Computed values

PtMgO<sub>3</sub> (Cmcm, #63) by PBEsol → calculated minimum vertical band gap 1.875 eV
Fe<sub>2</sub>InCu<sub>3</sub>S<sub>6</sub> (C2, #5) by HSE06 (remark: not the ground state; doubtful: it includes the strain energy of another functional's geometry) → alloy formation enthalpy from the P-4m2 parent compounds CuInS<sub>2</sub> and CuFeS<sub>2</sub> -333.6 meV/atom
Si<sub>3</sub>Al<sub>5</sub> (Cmmm, #65), on the lattice of Ga3Al5 by LDA → DOS within ~0.2 eV of E<sub>F</sub> 0.433 states/eV per atom
Cu2SnSb (P-6m2) by PBEsol → DOS within ~0.4 eV of E<sub>F</sub> 0.372 states/eV per atom, ω<sub>max</sub>(Γ) of the simulation cell 228.0 cm^-1
AgCuIn2Te4 (I-42m), -1% (001) biaxial strain by r²SCAN+D3(BJ) → strain energy 1.014 meV/atom, average in-plane normal stress (+ tensile, − compressive) -0.520 GPa
AlAg<sub>6</sub>Cd (P4/mmm, #123) by PBEsol → DOS within ~0.2 eV of E<sub>F</sub> 0.278 states/eV per atom, G<sub>Hill</sub> 31.10 GPa, VRH Young's modulus 85.49 GPa, stiffness matrix element C11 160.2 GPa, stiffness matrix element C12 74.93 GPa, stiffness matrix element C13 104.4 GPa
Sn<sub>3</sub>Pb<sub>3</sub>S<sub>4</sub>Se<sub>2</sub> (P3m1, #156) by PBEsol → stiffness matrix element C44 50.64 GPa, Poisson's ratio ν<sub>H</sub> in the Hill approximation 0.267, longitudinal wave velocity of the polycrystalline aggregate 3.837 km/s, polycrystalline transverse sound velocity 2.163 km/s, θ<sub>D</sub> from the mean sound velocity 243.4 K
GaRhCa<sub>2</sub>N (P4/mmm, #123) by HSE06 → stiffness matrix element C33 302.2 GPa, stiffness matrix element C44 47.80 GPa, Poisson's ratio ν<sub>H</sub> in the Hill approximation 0.297, longitudinal wave velocity of the polycrystalline aggregate 5.231 km/s, polycrystalline transverse sound velocity 2.809 km/s, θ<sub>D</sub> from the mean sound velocity 350.5 K
B5Bi2As2Sb (R3m), +1% biaxial strain in the (0001) plane by mTASK → calculated minimum vertical band gap 0.486 eV
Au<sub>4</sub>HfY (P4/mmm, #123) by r2SCAN → room-temperature resistivity 18.3 uOhm cm
ScIn<sub>3</sub>O<sub>6</sub> (R-3, #148) by LDA → volume per atom 12.5 Å³/atom
BaRh2Ga (R-3m) by PET-OMAD-S (machine-learned potential) → G<sub>Hill</sub> 27.41 GPa, VRH Young's modulus 70.30 GPa, stiffness matrix element C11 119.4 GPa, stiffness matrix element C12 42.59 GPa, stiffness matrix element C13 15.21 GPa, stiffness matrix element C33 105.3 GPa
CrB-type NiB, +4.5% shear strain between [010] and [100] by PBEsol → calculated E<sub>gap</sub> 0.00 eV; vs measured: unstrained NiB (Cmcm): band gap 0 eV (metallic, no gap)
ordered Rb<sub>0.5</sub>Cs<sub>0.25</sub>K<sub>0.25</sub>AgTe (C2/m, #12) by r2SCAN → formation energy from the elements -0.77 eV atom⁻¹
AuAg<sub>2</sub> (Cmcm, #63), on the lattice of Ag2In by PBEsol → DOS within ~0.2 eV of E<sub>F</sub> 0.299 states/eV per atom, Drude plasma energy ħω_p averaged over directions 7.750 eV, ρ<sub>0λ</sub> averaged over transport directions 9.777 10⁻¹⁶ Ω m²
ordered Cs<sub>0.5</sub>Rb<sub>1.5</sub>Te<sub>0.25</sub>Se<sub>0.75</sub> (Fmm2, #42) by HSE06 → calculated E<sub>gap</sub> 2.53 eV
ordered AlP<sub>0.75</sub>Sb<sub>0.25</sub> (Amm2, #38) by PBEsol → minimum optical phonon frequency ω<sub>min</sub> at the Γ point (imaginary modes negative) 54.32 cm^-1, Tr(κ<sub>L</sub>)/3 at 300 K 28.14 W m-1 K-1, isotropic average of the lattice thermal conductivity tensor at 300 K in the absence of isotopic disorder 28.47 W m-1 K-1
Mo<sub>2</sub>Ti<sub>3</sub>Si<sub>2</sub>C<sub>7</sub> (R3m, #160), -1.5% biaxial strain in the (0001) plane by HSE06 → strain energy 6.836 meV/atom, average in-plane normal stress (+ tensile, − compressive) -6.301 GPa
ordered Rb<sub>0.5</sub>K<sub>0.5</sub>Se<sub>3</sub>At (R3, #146) by PBEsol → calculated E<sub>gap</sub> 1.22 eV
InHOSe (P2<sub>1</sub>/m, #11) by r²SCAN+D4 → average high-frequency dielectric constant 5.023, mean long-wavelength refractive index 2.241
Sc<sub>6</sub>Mg<sub>2</sub>O (Fm-3m, #225) by HISS → volume per atom 21.0 Å³/atom
CuRuY (Imma, #74) by N12 (remark: doubtful: it includes the strain energy of another functional's geometry) → formation energy from the elements -0.24 eV atom⁻¹
MgTi2Cr (P4/mmm) by HISS → stiffness matrix element C44 48.99 GPa
NiWZr<sub>2</sub> (P4/mmm, #123) by HSE06 → formation energy from the elements -0.06 eV atom⁻¹
ReLi<sub>2</sub>Cl<sub>6</sub> (R-3, #148) by PBEsol → max. atomic spin moment m<sub>s</sub> 2.493 Bohr magnetons
pyrochlore Lu2Ti2O7 (Fd-3m) by HSEsol → calculated minimum vertical band gap 4.301 eV
GeNbSi2C3Sn (Cm, monoclinic) by PET-MAD-S 1.6 (machine-learned potential) → formation energy from the elements 0.33 eV atom⁻¹
Ta2Al3 (P4/m) by rSCAN → DOS within ~0.2 eV of E<sub>F</sub> 0.409 states/eV per atom
SrBa<sub>2</sub>As<sub>2</sub> (P-3m1, #164), +1.5% biaxial strain in the (0001) plane by PBEsol → strain energy 3.222 meV/atom, average in-plane normal stress (+ tensile, − compressive) 0.983 GPa
AlAuNb (I4mm, #107) by OFR2 → DOS within ~0.2 eV of E<sub>F</sub> 0.578 states/eV per atom, average v<sub>F</sub> 3.716 10⁵ m/s, ΔE relative to P63/mmc -9.07 meV/atom
ZnNa<sub>4</sub>As<sub>2</sub> (R-3m, #166) by PBE0 → calculated E<sub>gap</sub> 1.86 eV
PtMo<sub>2</sub>Nb (Ama2, #40) by r2SCAN → theoretical density 12.38 g/cm³, average nearest-neighbor distance 2.586 Å, unit cell dimension a 5.024 Å, lattice constant b 7.161 Å, lattice parameter c 7.154 Å, mean distance d<sub>avg</sub> of the 14 nearest atoms from the Nb site 2.939 Å